{"formula": "hydrogen-terminated germanium (100) (2×1, one hydrogen per dimer atom) compared to amorphous HfO₂ with 6.7 OH groups per square nanometer", "case": "initial uptake of MoO2Cl2 with no inhibitor, precursor at 10 Pa", "xc": "transition-state theory on r2SCAN+rVV10 (no better than guessing on published processes)", "remark": "this method missed its lab check on sticking probabilities; first steps on ideal surfaces, not a film's selectivity; one patch of a glass that a learned potential made; the limits are for a further step that takes 1 s or no time; this approach missed its lab check on selectivity", "lower-limit uptake-rate ratio of hydrogen-passivated germanium to HfO₂ at 250 °C (log10 scale)": -10.4, "lower-limit uptake-rate ratio of hydrogen-passivated germanium to HfO₂ at 400 °C (log10 scale)": -8.8, "lower-limit uptake-rate ratio of hydrogen-passivated germanium to HfO₂ at 550 °C (log10 scale)": -7.8, "upper limit of the log10 uptake rate ratio, H-terminated Ge vs. HfO₂, at 250 °C": -8.3, "upper limit of the log10 uptake rate ratio, H-terminated Ge vs. HfO₂, at 400 °C": -7.4, "upper limit of the log10 uptake rate ratio, H-terminated Ge vs. HfO₂, at 550 °C": -6.7}